DFT results

Q: What does r2SCAN+SOC give for a neutral Pt-on-Ca antisite in CaPt3P (Pm) (30-atom cell)?
A: The N(E) within ~0.4 eV of E_F is 0.384 states/eV per atom.

Task: estimate the DFT-r2SCAN result for In substituting for Al in Cr3Al (Pm-3n) (12.5% In).
Answer: N(E) within ~0.4 eV of E_F 0.658 states/eV per atom

Task: estimate the DFT (LDA) result for Cu_Co^{0} in IrCoCu2Al6 (P3m1, No. 156) (supercell size: 40 atoms).
Answer: N(E) within ~0.4 eV of E_F 0.247 states/eV per atom

Q: What does DFT-PBEsol give for In_Ge in Sn2GeSi2 (P-1, No. 2) (substitution level 1/6)?
A: The N(E) within ~0.4 eV of E_F is 0.149 states/eV per atom.

Task: estimate the optPBE-vdW result for Ta_Ti in TiW6 (R-3m, No. 166) (substitution level 1/4).
Answer: N(E) within ~0.4 eV of E_F 0.437 states/eV per atom

Task: estimate the DFT-HSE06 result for Pd2Al (Pnma, No. 62).
Answer: N(E) within ~0.4 eV of E_F 0.284 states/eV per atom

Task: estimate the DFT-r2SCAN result for Ta5NbRh2 (P-4m2).
Answer: N(E) within ~0.4 eV of E_F 0.632 states/eV per atom

Task: estimate the rMS-RPBEl result for As_Se (next to 1 Hf and 2 Ti) in a sheet of Hf2Ti2VSe10 (x_As = 10%).
Answer: N(E) within ~0.4 eV of E_F 0.326 states/eV per atom, electron spin polarization in an energy window around E_F 31.69 %, net μ_spin per cell 1.01 μB and largest single-site spin moment (m_max) 1.258 μB